Calculated properties

compound  system  theory  remark  solution energy (taking up rock-salt BaO and giving off rock-salt MgO) [eV per Ba]  abs. change in face-to-face E_vac offset (doped vs. undoped) [eV]
7-cation-layer free-standing (100) slab of NaCl-type MgO (Fm-3m)  3×3 cell, bare, doped with 1 Ba for Mg per 79 Å² cell, dopants in the middle layers  r²SCAN+rVV10  not checked against measurements  5.637  0.00